DFT results

Crystal  Space group  Case  Method  Remark  Result
nickel monosilicide  Pnma, no. 62  free-standing (100) nanofilm (thickness 0.77 nm), conduction along [010] at 300 K, slab of 12 atomic layers cleaved to leave Si 0.87 Å above the underlying Ni plane on each face, ordered array of 5.4 F adatoms per nm² on the upper face  r²SCAN  not checked against measurements  ballistic conductance per unit width 5.89 G₀/nm; ballistic conductance per unit area 0.595 ×10¹⁵ S/m²; ballistic G/A as a fraction of the bulk value 1.05; electrical conductivity normalized to the bulk value for the same constant relaxation time 0.641; ballistic conductance ratio G/G_clean (same crystallographic direction) 0.910
tungsten  Im-3m, no. 229  free-standing (100) nanofilm (thickness 1.75 nm), 11-monolayer film, J ∥ [011], 300 K  RPBE on rescaled r2SCAN geometries  not checked against measurements  ballistic conductance per unit width 15.3 G₀/nm; ballistic conductance per unit area 0.672 ×10¹⁵ S/m²; ballistic G/A as a fraction of the bulk value 0.821; electrical conductivity normalized to the bulk value for the same constant relaxation time 0.386
NiAl  Pm-3m  free-standing 0.74 nm thick (111) film, 9 atomic layers, both faces Al-terminated, with 7.1 H atoms/nm² adsorbed in an ordered layer on the top face, 300 K, current along [10-1]  PBEsol on rescaled r2SCAN geometries  not checked against measurements  ballistic conductance per unit width 6.74 G₀/nm; ballistic conductance per unit area 0.702 ×10¹⁵ S/m²; ballistic G/A as a fraction of the bulk value 0.681; electrical conductivity normalized to the bulk value for the same constant relaxation time 0.620; ballistic conductance ratio G/G_clean (same crystallographic direction) 0.695
tantalum arsenide  I4₁md, no. 109  free-standing (100) nanofilm (thickness 1.21 nm), 7-monolayer film, J ∥ [010], 300 K  PBEsol on rescaled r2SCAN geometries  not checked against measurements; functionals differ widely on its moments  ballistic-limit G/W (chemical potential shift Δμ = -0.2 eV) 3.95 G₀/nm; ballistic-limit G/W (chemical potential shift Δμ = -0.1 eV) 3.29 G₀/nm; ballistic-limit G/W (chemical potential shift Δμ = +0.1 eV) 2.50 G₀/nm; ballistic-limit G/W (chemical potential shift Δμ = +0.2 eV) 2.66 G₀/nm
tantalum nitride  P-6m2, no. 187  free-standing (0001) nanofilm (thickness 0.72 nm), thickness 5 atomic layers, two Ta-terminated surfaces, plus an ordered top-side N adlayer, areal density 6.7 at./nm², T = 300 K, I ∥ [11-20]  r²SCAN  not checked against measurements  ballistic conductance per unit width 6.97 G₀/nm; ballistic conductance per unit area 0.749 ×10¹⁵ S/m²; ballistic G/A as a fraction of the bulk value 20.9; electrical conductivity normalized to the bulk value for the same constant relaxation time 17.5
cobalt disilicide  Fm-3m, no. 225  free-standing (100) nanofilm (thickness 1.24 nm), thickness 9 atomic layers, two Si-terminated surfaces, plus an ordered top-side F adlayer, areal density 7.1 at./nm², T = 300 K, I ∥ [001]  PBEsol on rescaled r2SCAN geometries  not checked against measurements  ballistic conductance per unit width 12.6 G₀/nm; ballistic conductance per unit area 0.786 ×10¹⁵ S/m²; ballistic G/A as a fraction of the bulk value 0.975; electrical conductivity normalized to the bulk value for the same constant relaxation time 0.737; ballistic conductance ratio G/G_clean (same crystallographic direction) 0.846
tungsten disilicide  I4/mmm, no. 139  free-standing (110) nanofilm (thickness 1.36 nm), 6-monolayer film, J ∥ [1-10], 300 K  PBEsol + non-self-consistent spin-orbit coupling on rescaled r2SCAN geometries  not checked against measurements  ballistic-limit G/W (chemical potential shift Δμ = -0.2 eV) 6.47 G₀/nm; ballistic-limit G/W (chemical potential shift Δμ = -0.1 eV) 6.62 G₀/nm; ballistic-limit G/W (chemical potential shift Δμ = +0.1 eV) 7.25 G₀/nm; ballistic-limit G/W (chemical potential shift Δμ = +0.2 eV) 7.41 G₀/nm
ruthenium aluminide  Pm-3m, no. 221  free-standing (110) nanofilm (thickness 2.95 nm), 14 layers of atoms, upper face decorated with ordered hydrogen adatoms (7.9 nm⁻²), J ∥ [001], T = 300 K  PBEsol on rescaled r2SCAN geometries  not checked against measurements; a slightly lower magnetic state may exist  ballistic-limit G/W (chemical potential shift Δμ = -0.2 eV) 44.6 G₀/nm; ballistic-limit G/W (chemical potential shift Δμ = -0.1 eV) 45.0 G₀/nm; ballistic-limit G/W (chemical potential shift Δμ = +0.1 eV) 42.2 G₀/nm; ballistic-limit G/W (chemical potential shift Δμ = +0.2 eV) 38.7 G₀/nm
nickel disilicide  Fm-3m, no. 225  free-standing (111) nanofilm (thickness 0.62 nm), conduction along [1-21] at 300 K, slab of 6 atomic layers cleaved to leave Si 0.78 Å above the underlying Ni plane on each face, ordered array of 8 F adatoms per nm² on the upper face  RPBE on rescaled r2SCAN geometries  not checked against measurements  ballistic-limit G/W (chemical potential shift Δμ = -0.2 eV) 7.27 G₀/nm; ballistic-limit G/W (chemical potential shift Δμ = -0.1 eV) 6.84 G₀/nm; ballistic-limit G/W (chemical potential shift Δμ = +0.1 eV) 3.91 G₀/nm; ballistic-limit G/W (chemical potential shift Δμ = +0.2 eV) 3.52 G₀/nm
niobium arsenide  I4₁md, no. 109  free-standing (001) nanofilm (thickness 0.59 nm), non-symmetric slab, 4 layers of atoms, niobium-terminated upper face decorated with ordered nitrogen adatoms (8.3 nm⁻²), at 300 K, current parallel to the less resistive <100> axis in the film plane  RPBE on rescaled r2SCAN geometries  not checked against measurements  ballistic conductance per unit width 5.98 G₀/nm; ballistic conductance per unit area 0.780 ×10¹⁵ S/m²; ballistic G/A as a fraction of the bulk value 14.6; electrical conductivity normalized to the bulk value for the same constant relaxation time 11.1; ballistic conductance ratio G/G_clean (same crystallographic direction) 1.68
VSi2  P6222  free-standing 0.84 nm thick (0001) film, 4 atomic layers, 300 K, current along [11-20]  r²SCAN  not checked against measurements; magnetic here, unlike the bulk, perhaps spuriously  ballistic conductance per unit width 3.18 G₀/nm; ballistic conductance per unit area 0.293 ×10¹⁵ S/m²; ballistic G/A as a fraction of the bulk value 0.717; electrical conductivity normalized to the bulk value for the same constant relaxation time 1.03; majority-spin ballistic conductance fraction G_maj/(G_maj + G_min) 38 %
molybdenum phosphide  P-6m2, no. 187  free-standing (10-10) nanofilm (thickness 1.12 nm), asymmetric slab of 8 atomic layers, ordered N adlayer of 9.7 atoms/nm² on the P-terminated top surface, T = 300 K, transport along [1-210]  PBEsol on rescaled r2SCAN geometries  not checked against measurements  ballistic-limit G/W (chemical potential shift Δμ = -0.2 eV) 9.73 G₀/nm; ballistic-limit G/W (chemical potential shift Δμ = -0.1 eV) 9.34 G₀/nm; ballistic-limit G/W (chemical potential shift Δμ = +0.1 eV) 8.44 G₀/nm; ballistic-limit G/W (chemical potential shift Δμ = +0.2 eV) 8.18 G₀/nm